At the HSE level, Cl migration by the interstitial mechanism in 4H-SiC [P63mc] (path: the lowest for long-range travel within one plane, charge -1) (remark: not checked against measurements) shows a migration energy barrier of 1.33 eV. At the RPBE ΔSCF on r²SCAN+rVV10 geometries level, a surface Cu atom (bonded to 8 Cu, and to Si of the adsorbate; level with the adsorbate-free surface's top heavy atom) beside reacted SiH4 (split into SiH2 (on Cu) and 2 × H (on Cu)) on bare Cu(100) (coverage 0.99 per nm²) (remark: its lab check passed, but had no case like this; other products may be lower) shows a Cu 2p3/2 BE (vs. EF, one-point calibration to experiment) of 932.75 eV and a binding energy offset of the copper 2p3/2 photoemission peak from the substrate's own peak of -0.06 eV. According to harmonic transition-state theory on rev-vdW-DF2, breakdown of CH₂CH(CH)O already adsorbed on iridium (111) into CH₂CHO* and CH* (remark: this method missed its lab check on barriers) has a log10 of the forward rate constant in s⁻¹ at 200 °C of 9.7, a log10 of the forward rate constant in s⁻¹ at 300 °C of 10.3, a log10 of the forward rate constant in s⁻¹ at 400 °C of 10.7 and a 300 °C reverse rate constant per site at unit coverages, log10(k/s⁻¹) of -0.5. According to HSE, a vacancy of Hf next to a vacancy of O in HfZrO4 [Pc] (polar orthorhombic phase, Hf and Zr in alternate (001) planes, charge -3, spin 1/2, on the O site with 2 Hf and 1 Zr at a mean 2.11 Å, about C1 symmetry, nucleus: Zr with 7 O at 2.04 to 2.28 Å, 3.55 Å from the atom with the most spin) (remark: not checked against measurements) has a ⁹¹Zr quadrupole coupling constant CQ of 22.0 MHz and a quadrupolar asymmetry parameter ηQ of 0.77. At the DD-PBE0 on HSE06 geometries level, interstitial O in cassiterite (stannic oxide) (charge +1, spin 1/2, about C1 symmetry, nucleus: O with 1 O at 1.31 Å and 2 Sn at 2.09 to 2.34 Å, part of the defect and with the most spin, mean of 2 alike) shows an isotropic ¹⁷O hyperfine constant A_iso of -42.2 MHz, an axial component of the ¹⁷O hyperfine tensor, (A∥ − A_iso)/2 of -84.1 MHz and an atomic spin population (Voronoi partitioning) of 0.466 electrons. At the r²SCAN+rVV10 with HSE06 band edges level, a Zr-for-Bi substitution in BiSbTe₃ [P2/m] (ordered structure, atoms exchanged with the bulk elements) (remark: an unsure finite-size correction; not checked against measurements) shows a defect formation energy E^f for a mid-gap Fermi level of -1.95 eV and an energetically most favorable charge state, Fermi level halfway between VBM and CBM of 1 e. At the r²SCAN level, a Ga atom (bonded to 4 O; 2.29 Å from the defect) at interstitial H (charge +1; as a hydroxyl; nearest metals Ga at 2.3 Å, Ga at 2.5 Å, Zn at 2.7 Å, Ga at 3.3 Å and In at 3.3 Å) in amorphous In-Ga-Zn-O (In:Ga:Zn = 2:1:2) (remark: not checked against measurements; a learned potential made the glass; includes a lasting rearrangement of the glass; without the cell's charged background, about 0.2 eV higher per unit of positive charge; with the core hole its sign may differ) shows a Ga 1s binding energy shift in the initial-state approximation, relative to the Ga mean in the pristine film of -0.08 eV and a change in the atom's initial-state Ga 1s binding energy on introducing the defect of 0.22 eV. According to r²SCAN+rVV10, NH3 adsorbed on Ge(100)-(2×1), with one H on each dimer atom (coverage 0.78 per nm², intact) has a closest-contact distance between adsorbate N and surface Ge atoms not bonded to each other of 3.42 Å and a largest N-H bond length change upon adsorption of 0.001 Å.